At the GGA-PBEsol level, Al2In6Ba (P4/mmm, #123) shows a density of 6.285 g/cm^3, a mean NN distance of 2.975 Å, a unit-cell parameter a of 4.648 Å, a c-axis length of 10.77 Å and an average distance between Al and its 5 nearest neighbours of 2.810 Å. At the r²SCAN level, ordered Sr2.5Ca0.5Sn5 (Amm2, #38) shows a density of 5.555 g/cm^3, a mean NN distance of 3.145 Å, a unit-cell parameter a of 10.84 Å, a lattice constant b of 10.67 Å, a c-axis length of 8.608 Å and an average distance between Sr and its 9 nearest neighbours of 3.522 Å. According to r²SCAN, ordered NbMo0.75W0.25B (Cm, #8) has a density of 9.518 g/cm^3, a mean NN distance of 2.262 Å, a unit-cell parameter a of 6.511 Å, a lattice constant b of 6.345 Å, a c-axis length of 7.662 Å and a cell angle beta (conventional cell) of 102.2 deg. According to r²SCAN, SrLa3Pd4As4 (C2/m) has a density of 7.497 g/cm^3, a mean NN distance of 2.757 Å, a unit-cell parameter a of 18.08 Å, a lattice constant b of 4.380 Å, a c-axis length of 7.580 Å and a cell angle beta (conventional cell) of 114.8 deg. According to r²SCAN, Ru3CoCr12 (Fm-3, #202) has a density of 8.686 g/cm^3, a mean NN distance of 2.270 Å, a unit-cell parameter a of 9.102 Å, an average distance between Ru and its 12 nearest neighbours of 2.566 Å and an average distance between Co and its 12 nearest neighbours of 2.480 Å. At the r2SCAN+D3(BJ) level, ordered Mg2Al1.5Ga0.5S5 (Cm, #8) shows a density of 2.670 g/cm^3, a mean NN distance of 2.320 Å, a unit-cell parameter a of 30.96 Å, a lattice constant b of 3.673 Å, a c-axis length of 6.354 Å and a cell angle beta (conventional cell) of 101.8 deg. At the r²SCAN level, ordered Zr0.25Ti0.75MoGe (Pm, #6) shows a density of 7.743 g/cm^3, a mean NN distance of 2.588 Å, a unit-cell parameter a of 6.865 Å, a lattice constant b of 3.443 Å, a c-axis length of 8.247 Å and a cell angle beta (conventional cell) of 90.11 deg. At the r²SCAN level, In4Ga2AsSb5 (Pmm2, #25) shows a density of 5.568 g/cm^3, a mean NN distance of 2.680 Å, a unit-cell parameter a of 4.483 Å, a lattice constant b of 13.46 Å, a c-axis length of 6.338 Å and an average distance between In and its 4 nearest neighbours of 2.802 Å. According to r²SCAN, GaCo4VMn2 (Amm2, #38) (remark: doubtful) has a density of 8.227 g/cm^3, a mean NN distance of 2.456 Å, a unit-cell parameter a of 5.725 Å, a lattice constant b of 5.766 Å, a c-axis length of 11.40 Å and an average distance between Mn and its 8 nearest neighbours of 2.484 Å. At the r²SCAN level, ordered Al0.6In0.4P0.4Sb0.6 (Imm2, #44) shows a density of 4.442 g/cm^3, a mean NN distance of 2.505 Å, a unit-cell parameter a of 4.300 Å, a lattice constant b of 21.18 Å, a c-axis length of 6.057 Å and an average distance between In and its 4 nearest neighbours of 2.705 Å. At the r²SCAN level, Ni3CuRhTa (R3m, #160) shows a density of 12.00 g/cm^3, a mean NN distance of 2.461 Å, a unit-cell parameter a of 4.686 Å, a c-axis length of 11.43 Å, an average distance between Ni and its 6 nearest neighbours of 2.340 Å and an average distance between Cu and its 6 nearest neighbours of 2.336 Å. According to GGA-PBEsol, Pt4Ni3Fe2 (Fmm2, #42) has a density of 15.37 g/cm^3, a mean NN distance of 2.525 Å, a unit-cell parameter a of 3.742 Å, a lattice constant b of 11.12 Å, a c-axis length of 11.09 Å and an average distance between Fe and its 12 nearest neighbours of 2.589 Å. According to GGA-PBEsol, BiCdTl3 (P21/m, #11) has a density of 11.10 g/cm^3 and an average distance between Bi and its 12 nearest neighbours of 3.481 Å. According to r²SCAN, ordered Ba0.5Sr2.5Pd2Cd2 (C2, #5) has a density of 5.797 g/cm^3, a mean NN distance of 2.995 Å, a unit-cell parameter a of 6.344 Å, a lattice constant b of 20.64 Å, a c-axis length of 6.347 Å and a cell angle beta (conventional cell) of 90.54 deg. According to r²SCAN, ordered Zn0.25Cd0.25Hg0.5Te (P-42m, #111) has a density of 6.731 g/cm^3, a mean NN distance of 2.733 Å, a unit-cell parameter a of 6.460 Å, a c-axis length of 6.440 Å, an average distance between Hg and its 4 nearest neighbours of 2.842 Å and an average distance between Cd and its 4 nearest neighbours of 2.832 Å. At the HSE06+D3 level, GaGeS3 (P-31m, #162) shows a density of 3.781 g/cm^3, a mean NN distance of 2.272 Å, a unit-cell parameter a of 6.050 Å and an average distance between Ga and its 6 nearest neighbours of 2.499 Å. At the GGA-PBEsol level, GaIn8Si (P1, #1) shows a density of 7.029 g/cm^3, a mean NN distance of 2.888 Å, a unit-cell parameter a of 5.778 Å, a lattice constant b of 5.902 Å, a c-axis length of 7.832 Å and an average distance between Ga and its 12 nearest neighbours of 3.273 Å. At the r²SCAN level, Ni8LaCaSr2 (R3m, #160) shows a density of 7.080 g/cm^3, a mean NN distance of 2.703 Å, a unit-cell parameter a of 5.148 Å, a c-axis length of 25.25 Å, an average distance between Ca and its 16 nearest neighbours of 3.042 Å and an average distance between Sr and its 16 nearest neighbours of 3.055 Å. According to r2SCAN+D3(BJ), SnCuO2 (P4mm, #99) has a density of 5.596 g/cm^3, a mean NN distance of 2.003 Å, an average distance between Sn and its 4 nearest neighbours of 2.230 Å and an average distance between Cu and its 4 nearest neighbours of 1.927 Å. At the r²SCAN level, Ga2AlV2 (P1, #1) shows a density of 6.247 g/cm^3, a mean NN distance of 2.602 Å, an average distance between Al and its 12 nearest neighbours of 2.760 Å and an average distance between Ga and its 12 nearest neighbours of 2.747 Å. According to r²SCAN, CuGaGe3 (P3121) has a density of 6.618 g/cm^3, a mean NN distance of 2.499 Å, a unit-cell parameter a of 6.130 Å, a c-axis length of 8.122 Å, an average distance between Ge and its 8 nearest neighbours of 2.775 Å and an average distance between Ga and its 8 nearest neighbours of 2.789 Å. According to r²SCAN, Sr2HfTiO6 (I4/m) has a density of 6.468 g/cm^3, a mean NN distance of 2.109 Å, a unit-cell parameter a of 5.629 Å, a c-axis length of 8.062 Å, an average distance between Ti and its 6 nearest neighbours of 1.967 Å and an average distance between Hf and its 6 nearest neighbours of 2.061 Å. At the r²SCAN level, SnMgLi2Se3S (Pc, #7) shows a density of 3.547 g/cm^3, a mean NN distance of 2.465 Å, a unit-cell parameter a of 6.685 Å, a lattice constant b of 7.153 Å, a c-axis length of 10.68 Å and a cell angle beta (conventional cell) of 128.7 deg. According to r²SCAN, Bi2Sb2SeTe5 (Imm2) has a density of 7.073 g/cm^3, a mean NN distance of 3.031 Å, a unit-cell parameter a of 4.329 Å, a lattice constant b of 6.381 Å, a c-axis length of 23.43 Å and an average distance between Sb and its 6 nearest neighbours of 3.176 Å. According to HSE06, Mg6Hg3SeS5Te3 (P31m, #157) has a density of 4.649 g/cm^3, a mean NN distance of 2.556 Å, a unit-cell parameter a of 7.359 Å, a c-axis length of 10.43 Å, an average distance between Se and its 4 nearest neighbours of 2.625 Å and an average distance between S and its 4 nearest neighbours of 2.519 Å. At the r²SCAN level, Al3Au2PtTi2Hf (Amm2, #38) shows a density of 10.28 g/cm^3, a mean NN distance of 2.597 Å, a unit-cell parameter a of 4.009 Å, a lattice constant b of 11.53 Å, a c-axis length of 6.600 Å and an average distance between Ti and its 15 nearest neighbours of 3.088 Å. According to r²SCAN, Cu4AgPt3 (Pmm2, #25) has a density of 14.28 g/cm^3, a mean NN distance of 2.571 Å, a unit-cell parameter a of 2.717 Å, a lattice constant b of 7.568 Å, a c-axis length of 5.358 Å and an average distance between Pt and its 12 nearest neighbours of 2.704 Å. At the HSE06 level, ordered YAgTe0.25Se1.75 (P3m1, #156) shows a density of 6.139 g/cm^3, a mean NN distance of 2.869 Å, a unit-cell parameter a of 8.211 Å, a c-axis length of 6.798 Å, an average distance between Se and its 6 nearest neighbours of 2.909 Å and an average distance between Te and its 6 nearest neighbours of 2.982 Å. According to r²SCAN, In5P4Sb (I-4) has a density of 4.970 g/cm^3, a mean NN distance of 2.584 Å, a unit-cell parameter a of 9.528 Å, a c-axis length of 6.035 Å and an average distance between P and its 4 nearest neighbours of 2.570 Å. According to r²SCAN, ordered Ba0.75Sr0.25Si2 (P-3m1, #164) has a density of 3.998 g/cm^3, a mean NN distance of 2.711 Å, a unit-cell parameter a of 8.072 Å, a c-axis length of 5.330 Å, an average distance between Ba and its 6 nearest neighbours of 3.288 Å and an average distance between Sr and its 6 nearest neighbours of 3.235 Å. At the r²SCAN level, Al2W3NbTa2 (C2, #5) shows a density of 13.47 g/cm^3, a mean NN distance of 2.604 Å, a unit-cell parameter a of 7.175 Å, a lattice constant b of 7.206 Å, a c-axis length of 5.055 Å and a cell angle beta (conventional cell) of 90.28 deg. According to GGA-PBEsol, WCaBaO3F4 (Cc, #9) has a density of 5.552 g/cm^3, a mean NN distance of 2.049 Å, a unit-cell parameter a of 9.643 Å, a lattice constant b of 10.11 Å, a c-axis length of 7.371 Å and a cell angle beta (conventional cell) of 126.1 deg.